Ta2NbAl9(1 0 0) [C2/m, #12], t_film = 13.6 Å by DFT (LDA) => density of states within about 0.2 eV of the Fermi level 0.420 states/eV per atom